Simulation summary

triiron carbide (Fe3C) [Pnma] (+0.75% biaxial strain in the (100) plane) was studied in DFT (LDA), where its N(E) within ~0.4 eV of E_F equals 0.827 states/eV per atom, its spin polarization near the Fermi level equals -15.78 % and its largest on-site spin moment equals 1.962 Bohr magnetons.
TiNb2Mo3Co7 [R3m] was studied in DFT-PBE, where its N(E) within ~0.4 eV of E_F equals 1.300 states/eV per atom, its spin polarization near the Fermi level equals -4.87 % and its largest on-site spin moment equals 1.087 Bohr magnetons.
MnRu2Al [I4/mmm] (-1% biaxial strain in the (001) plane) was studied in DFT-PBEsol, where its N(E) within ~0.4 eV of E_F equals 0.452 states/eV per atom, its largest on-site spin moment equals 2.391 Bohr magnetons, its E_strain equals 3.431 meV/atom and its direction-averaged in-plane stress σ_ip (positive for tension) equals -4.247 GPa.
WGeSi [Cm] (-4.5% uniaxial strain along [010], other dimensions held) was studied in DFT-PBEsol, where its N(E) within ~0.4 eV of E_F equals 0.210 states/eV per atom, its E_strain equals 38.62 meV/atom and its tension-positive uniaxial stress equals -19.99 GPa.
Within DFT-r2SCAN, Rh3PtNi2Al6 [P4mm] (-2.25% biaxial strain in the (001) plane) is found to have a N(E) within ~0.4 eV of E_F of 0.346 states/eV per atom, an E_strain of 5.217 meV/atom and a direction-averaged in-plane stress σ_ip (positive for tension) of -3.145 GPa.
Within DFT (LDA), CdMn5Te6 [C2/m] is found to have a N(E) within ~0.4 eV of E_F of 0.879 states/eV per atom, a spin polarization near the Fermi level of -24.03 % and a largest on-site spin moment of 3.649 Bohr magnetons.
Within DFT-PBEsol, TiVO4 [P-421m] (-1% uniaxial strain along [001]) is found to have a N(E) within ~0.4 eV of E_F of 0.392 states/eV per atom, a spin polarization near the Fermi level of 78.30 %, a largest on-site spin moment of 0.711 Bohr magnetons, an E_strain of 1.134 meV/atom and a tension-positive uniaxial stress of -3.701 GPa.
Mg10CdPb [P-62m] was studied in DFT-PBE, where its N(E) within ~0.4 eV of E_F equals 0.392 states/eV per atom.
Within DFT-PBEsol, RbTe2Se6 [R-3m] (at 3 GPa) is found to have a N(E) within ~0.4 eV of E_F of 0.499 states/eV per atom.
NbW2MoS8 [P-6m2] was studied in rVV10, where its N(E) within ~0.4 eV of E_F equals 0.196 states/eV per atom.
Within LDA (VWN), CoPtNi2Si4 [P21/m] (-0.8% biaxial strain in the (001) plane) is found to have a N(E) within ~0.4 eV of E_F of 0.309 states/eV per atom.
Within DFT (LDA), La3Ti2AlO9 [P4/mmm] (at 16 GPa) is found to have a N(E) within ~0.4 eV of E_F of 0.252 states/eV per atom.
Within DFT-PBEsol, NbWO4 [Pmn21] is found to have a N(E) within ~0.4 eV of E_F of 0.416 states/eV per atom.
Ta6NbC7 [R-3m] (at 9 GPa) was studied in revTPSS, where its N(E) within ~0.4 eV of E_F equals 0.306 states/eV per atom.
Within DFT-PBEsol, Hf3VO8 [C2/m] (remark: doubtful) is found to have a N(E) within ~0.4 eV of E_F of 0.278 states/eV per atom and a spin polarization near the Fermi level of 99.13 %.
Ta5NbC6 [P-6] was studied in DFT-PBE, where its N(E) within ~0.4 eV of E_F equals 0.509 states/eV per atom.
Within DFT (LDA), ordered Ta1.5Nb1.5C2 [P3m1] is found to have a N(E) within ~0.4 eV of E_F of 0.353 states/eV per atom.
Mo5Ge3 [I4/mcm] was studied in DFT-r2SCAN, where its N(E) within ~0.4 eV of E_F equals 0.610 states/eV per atom.
ReSSe [P3m1] was studied in DFT (LDA), where its N(E) within ~0.4 eV of E_F equals 0.683 states/eV per atom.
Ta3Si5C8 [P-4] was studied in DFT (LDA), where its N(E) within ~0.4 eV of E_F equals 0.367 states/eV per atom.
Nb5Pt3Si8 [Pm] was studied in rev-vdW-DF2, where its N(E) within ~0.4 eV of E_F equals 0.462 states/eV per atom.
ordered PtSe0.5Te1.5 [P-1] was studied in DFT-r2SCAN (remark: doubtful), where its N(E) within ~0.4 eV of E_F equals 0.308 states/eV per atom.
Within DFT-PBEsol, aluminium antimonide (AlSb) [Cmcm] is found to have a N(E) within ~0.4 eV of E_F of 0.324 states/eV per atom.
Within PBE+D3(BJ), Hf3V2S2Se8 [P3m1] (+2.4% uniaxial strain along [1-100], other dimensions held) is found to have a N(E) within ~0.4 eV of E_F of 0.404 states/eV per atom, a spin polarization near the Fermi level of 65.92 %, a largest on-site spin moment of 1.286 Bohr magnetons, an E_strain of 4.004 meV/atom and a tension-positive uniaxial stress of 2.479 GPa.